Calculated properties

Mo3S3SeTe2 in Cm, sheet, 1 layer by r2SCAN+D3(BJ) -> effective mass of electrons 0.52 m_e
BaLaNO in R3m, #160 by TM -> effective mass of electrons 0.73 m_e
Li2CdSiS4 in I-4 by r2SCAN+D4 -> effective mass of electrons 0.39 m_e
Al$_{5}$GaN$_{5}$P in R3, #146 by DFT-PBEsol -> effective mass of electrons 0.25 m_e
CaSn2S5 in Pmmn, sheet, 2 layers by r2SCAN+rVV10 -> effective mass of electrons 0.30 m_e
KSbSSe in Cm, #8 by DFT-PBEsol -> effective mass of electrons 0.21 m_e
Mo5S7SeTe2 in Cm by HISS -> effective mass of electrons 0.63 m_e
HfSHBr in R3m, #160 by rev-vdW-DF2 -> effective mass of electrons 0.71 m_e
Y2CBr2 in R-3m, sheet, 1 layer by r2SCAN+D3(BJ)-ATM -> effective mass of electrons 0.37 m_e
CsHg$_{2}$TlSe$_{4}$ in I222, #23 by LAK -> effective mass of electrons 0.33 m_e
Sn$_{2}$GeCl$_{8}$ in P2$_{1}$/c, #14 by DFT-r2SCAN (remark: doubtful) -> effective mass of electrons 2.32 m_e
Cs$_{2}$I$_{3}$BrF$_{2}$ in I4mm, #107 by DFT-r2SCAN -> effective mass of electrons 0.43 m_e
MgSnGeO$_{3}$ in Cm, #8 by DFT-PBEsol -> effective mass of electrons 0.54 m_e
Mg$_{3}$Zn$_{4}$Cd$_{2}$Se$_{9}$ in Cm, #8 by DFT-r2SCAN -> effective mass of electrons 0.14 m_e
ZnCd$_{5}$Se$_{3}$TeS$_{2}$ in Pm, #6 by DFT-PBEsol -> effective mass of electrons 0.06 m_e
InSiTe$_{3}$ in P$\bar{3}$1m, #162, 2D sheet, 1 layer by PBEsol+D3 -> effective mass of electrons 0.28 m_e